| formula | space group | system | method | remark | result |
|---|---|---|---|---|---|
| Cu | Fm-3m | (111) cleavage through a layer of substitutional Fe on Cu sites, 4.52 Fe atoms/nm² (1 per 4 primitive surface cells), charge-neutral supercell, cleaved between atomic layers 2.06 Å apart | r²SCAN | - | largest local moment μ<sub>max</sub> for a cleavage gap opened by 2.2 Å without relaxation 3.12 Bohr magnetons; maximum local magnetic moment at large rigid separation 3.15 Bohr magnetons |
| Os | P6<sub>3</sub>/mmc | freestanding [10-10]-oriented nanowire, 0.87 nm in diameter,, 20 atoms per unit cell | RPBE on rescaled r2SCAN geometries | functionals differ widely on its moments | highest atom-resolved magnetic moment 0.00 Bohr magnetons |
| cobalt silicide (CoSi) | P2<sub>1</sub>3 | freestanding [111]-oriented nanowire, 0.59 nm in diameter,, 20 atoms/cell, cell formula Co<sub>10</sub>Si<sub>10</sub> | RPBE on rescaled r2SCAN geometries | a lower magnetic state may have been missed | highest atom-resolved magnetic moment 1.27 Bohr magnetons; minimum local magnetic moment (negative if antiparallel to the largest) -0.02 Bohr magnetons; net total of the atom-resolved magnetic moments (20-atom cell) 8.90 Bohr magnetons |
| Al<sub>3</sub>Ti intermetallic | I4/mmm | freestanding [100]-oriented nanowire, 0.65 nm in diameter,, D022 structure, 8 atoms per repeat, as Al6Ti2 | RPBE on rescaled r2SCAN geometries | - | highest atom-resolved magnetic moment 1.03 Bohr magnetons; minimum local magnetic moment (negative if antiparallel to the largest) -0.01 Bohr magnetons; net total of the atom-resolved magnetic moments (8-atom cell) 1.08 Bohr magnetons |
| Mo | Im-3m | freestanding 1.1-nm-thick (100)-oriented thin film, 7-atomic-layer slab, ordered Cl adsorption on the top side at a coverage of 10.1 × 10¹⁴ atoms/cm² | r²SCAN | its moments are unsure; a lower magnetic state may have been missed | highest atom-resolved magnetic moment 0.00 Bohr magnetons |
| Co | P6<sub>3</sub>/mmc | (0001) cleavage through a layer of substitutional Re on Co sites, 4.78 Re atoms/nm² (1 per 4 primitive surface cells), charge-neutral supercell, cleaved between atomic layers 1.98 Å apart | GGA-PBEsol | - | largest local moment μ<sub>max</sub> for a cleavage gap opened by 0.25 Å without relaxation 1.74 Bohr magnetons; largest local moment μ<sub>max</sub> for a cleavage gap opened by 0.45 Å without relaxation 1.77 Bohr magnetons; largest local moment μ<sub>max</sub> for a cleavage gap opened by 0.54 Å without relaxation 1.77 Bohr magnetons; largest local moment μ<sub>max</sub> for a cleavage gap opened by 0.65 Å without relaxation 1.78 Bohr magnetons; largest local moment μ<sub>max</sub> for a cleavage gap opened by 0.9 Å without relaxation 1.78 Bohr magnetons; largest local moment μ<sub>max</sub> for a cleavage gap opened by 1.4 Å without relaxation 1.78 Bohr magnetons |
| Rh | Fm-3m | (110) cleavage, cleaved between atomic layers spaced 1.34 Å apart | r²SCAN | r2SCAN probably overstates the clean faces' magnetism | largest local moment μ<sub>max</sub> for a cleavage gap opened by 1.05 Å without relaxation 0.60 Bohr magnetons; largest local moment μ<sub>max</sub> for a cleavage gap opened by 1.4 Å without relaxation 0.75 Bohr magnetons; largest local moment μ<sub>max</sub> for a cleavage gap opened by 1.9 Å without relaxation 0.87 Bohr magnetons; largest local moment μ<sub>max</sub> for a cleavage gap opened by 2.6 Å without relaxation 0.93 Bohr magnetons; largest local moment μ<sub>max</sub> for a cleavage gap opened by 3.6 Å without relaxation 0.94 Bohr magnetons; maximum local magnetic moment at large rigid separation 0.94 Bohr magnetons |
| RuAl intermetallic | Pm-3m | freestanding 2.95-nm-thick (110)-oriented thin film, 14-atomic-layer slab, ordered F adsorption on the top side at a coverage of 7.9 × 10¹⁴ atoms/cm² | PBEsol on rescaled r2SCAN geometries | functionals differ widely on its moments | highest atom-resolved magnetic moment 0.00 Bohr magnetons |